Simulation summary

AlTa4Te6Se2 (Imm2) by r²SCAN+rVV10 => magnetic polarization J 0.035 T